{"formula": "Ta5Cr4Fe", "sg": "P4/mmm", "xc": "r2SCAN", "Ta 5d partial density of states at the Fermi level per eV per Ta atom": 0.36, "Cr 3d partial density of states at the Fermi level per eV per Cr atom": 0.79, "Fe 3d partial density of states at the Fermi level per eV per Fe atom": 0.35}
{"formula": "Al₃In₂PdY₃", "sg": "#189", "xc": "r2SCAN", "Y 4d partial density of states at the Fermi level per eV per Y atom": 0.47, "Pd 4d partial density of states at the Fermi level per eV per Pd atom": 0.099, "In 5s partial density of states at the Fermi level per eV per In atom": 0.010, "In 5p partial density of states at the Fermi level per eV per In atom": 0.14, "Al 3p partial density of states at the Fermi level per eV per Al atom": 0.17}
{"formula": "MgPdSn", "sg": "#62", "xc": "r2SCAN", "Pd 4d partial density of states at the Fermi level per eV per Pd atom": 0.17, "Sn 5s partial density of states at the Fermi level per eV per Sn atom": 0.051, "Sn 5p partial density of states at the Fermi level per eV per Sn atom": 0.45}
{"formula": "B₂Fe₆Ge", "sg": "#71", "xc": "r2SCAN", "Fe 3d partial density of states at the Fermi level per eV per Fe atom": 0.67, "Ge 4s partial density of states at the Fermi level per eV per Ge atom": 0.035, "Ge 4p partial density of states at the Fermi level per eV per Ge atom": 0.22, "B 2p partial density of states at the Fermi level per eV per B atom": 0.18}